With r2SCAN+rVV10, we obtain for Ba3In2Te4 (P-3m1, #164) a magnetization M of 0.0 Bohr magnetons per atom.

With r2SCAN, we obtain for KTaP2 (I-42d, #122) a magnetization M of 0.0 Bohr magnetons per atom.

Calculations on K2ZnSe2 (Ibam, #72) with r2SCAN yield a magnetization M of 0.0 Bohr magnetons per atom.

Calculations on KLu2CuSe4 (Cmcm, #63) with r2SCAN+rVV10 yield a magnetization M of 0.0 Bohr magnetons per atom.

Calculations on HfNi4Ag (F-43m, #216) with r2SCAN yield a magnetization M of 0.0 Bohr magnetons per atom.

Calculations on GaAlP2 (Pna2_1, #33) with r2SCAN yield a magnetization M of 0.0 Bohr magnetons per atom.

Calculations on ZnBeO2 (I-42d) with HSE06 yield a magnetization M of 0.0 Bohr magnetons per atom.

With r2SCAN, we obtain for Cr3RuO6 (C2, #5) a magnetization M of 0.0 Bohr magnetons per atom.

Calculations on Cs7Zn12InSe16 (Cm, #8) with HSE06 yield a magnetization M of 0.0 Bohr magnetons per atom.

With r2SCAN, we obtain for Hf3TaFe8 (P3m1) a magnetization M of 1.3 Bohr magnetons per atom.

With r2SCAN, we obtain for Ti6InGa (Pmma, #51) a magnetization M of 0.0 Bohr magnetons per atom.

With r2SCAN, we obtain for Sc2Mg7Sn (P4/mmm, #123) (remark: the magnetic order is undecided) a magnetization M of 0.0 Bohr magnetons per atom.

With r2SCAN+rVV10, we obtain for Ni2P (dinickel phosphide) (P-62m, #189) a magnetization M of 0.0 Bohr magnetons per atom.

With r2SCAN, we obtain for NiCo3Sn6Te6 (R-3, #148) a magnetization M of 0.1 Bohr magnetons per atom.

Calculations on NaAlGe2P4 (I-4, #82) with r2SCAN yield a magnetization M of 0.0 Bohr magnetons per atom.

With r2SCAN, we obtain for CdCoO2 (R-3m, #166) a magnetization M of 0.0 Bohr magnetons per atom.

Calculations on Ta2S (P2/c, #13) with r2SCAN yield a magnetization M of 0.0 Bohr magnetons per atom.

With r2SCAN+rVV10, we obtain for Ho2Te5 (Cmcm, #63) (remark: 4f moments left out) a magnetization M of 0.0 Bohr magnetons per atom.

Calculations on TiTaFe4Al2 (P4/mmm, #123) with r2SCAN (remark: the magnetic order is undecided) yield a magnetization M of 0.1 Bohr magnetons per atom.

Calculations on W3Mo6Se4S38 (C2, #5) with HSE06+D3 yield a magnetization M of 0.0 Bohr magnetons per atom.

With r2SCAN, we obtain for UHfC2 (R-3m, #166) a magnetization M of 0.0 Bohr magnetons per atom.

Calculations on Cu2HgSnTe4 (Pmn21) with r2SCAN+rVV10 yield a magnetization M of 0.0 Bohr magnetons per atom.

Calculations on AcRu2Ge2 (Pnma) with r2SCAN yield a magnetization M of 0.0 Bohr magnetons per atom.

With r2SCAN, we obtain for Cu2Se (dicopper selenide) (P-1, #2) a magnetization M of 0.0 Bohr magnetons per atom.

With HSE06+D3, we obtain for alpha-plumbous oxide (P4/nmm, #129) a magnetization M of 0.0 Bohr magnetons per atom.

With r2SCAN, we obtain for GaRhSe3 (Pnma, #62) a magnetization M of 0.0 Bohr magnetons per atom.

Calculations on Sr5N3 (C2/m, #12) with r2SCAN+rVV10 (remark: the magnetic order is undecided) yield a magnetization M of 0.1 Bohr magnetons per atom.

Calculations on Ca15BeO16 (F-43m, #216) with r2SCAN0 yield a magnetization M of 0.0 Bohr magnetons per atom.

Calculations on Sr3Zn2Sc2As2O5 (I4/mmm, #139) with r2SCAN yield a magnetization M of 0.0 Bohr magnetons per atom.

With PBEsol, we obtain for Y8Ir (P-3m1, #164) a magnetization M of 0.0 Bohr magnetons per atom.

Calculations on Ca3Cd2O5 (C2/m, #12) with r2SCAN+rVV10 yield a magnetization M of 0.0 Bohr magnetons per atom.

Calculations on Cs2Hf12N15 (C2/m, #12) with r2SCAN yield a magnetization M of 0.0 Bohr magnetons per atom.